At the DFT (r2SCAN) level, wurtzite-stannite MgCu2SiS4 (+0.5% equibiaxial strain in (001)) (remark: without LO-TO splitting) shows a highest optical phonon frequency at Γ of 512 cm^-1.